With rVV10, we obtain for CoSiH3 (#63) (at 4 GPa) a density of 3.930 g/cm³, a nearest-neighbor distance averaged over all atoms of 1.402 Å and a Si-site bond length averaged over the 3 nearest neighbours of 2.345 Å.

Calculations on AlSbO4 (P3121) with DFT (PBE) yield a density of 3.592 g/cm³, a nearest-neighbor distance averaged over all atoms of 1.789 Å, a unit-cell parameter a of 5.328 Å, a cell length c of 12.00 Å and a Sb-site bond length averaged over the 4 nearest neighbours of 1.891 Å.